rhombohedral Ca$_{2}$PbI$_{6}$ in R-3m | r²SCAN+rVV10 (on a learned potential's structures, which DFT didn't relax again where its forces were small, with any size correction from that potential's own relaxations) | migration energy for vacancy-mediated I diffusion along the most favorable pathway: 0.601 eV
triclinic Pb$_{2}$AuI$_{7}$ in P-1 | r²SCAN+rVV10 (on a learned potential's structures, which DFT didn't relax again where its forces were small, with any size correction from that potential's own relaxations) | migration energy for vacancy-mediated I diffusion along the most favorable pathway: 0.507 eV